monoclinic Pb5SnTe6 (space group C2/m, No. 12), +2.25% biaxial strain in the (100) plane, other dimensions held by HISS → theoretical band-gap energy 1.0 eV
NbTi3N4 (space group Pmmm) by PBEsol+SOC → theoretical band-gap energy 0.0 eV